Q: What does HSE06-D3(BJ)//r2SCAN+rVV10 give for the etch step (*O)SiF3 + FNO(g) → *ONO + SiF4(g) (FNO breaking the last Si-O back bond; once the site has reacted with 2 HF) on α-cristobalite SiO2(101) surface with 4.9 single silanols/nm² (1.63 nm² cell) (remark: r2SCAN+rVV10 missed its lab check on barriers; a lower path may exist; the saddle may be that of another motion)?
A: The E(TS) − E(adsorbed reactants) is 0.64 eV, the transition-state energy minus the sum of the isolated reactant energies is 0.21 eV and the reverse barrier height measured from the adsorbed product state is 0.39 eV.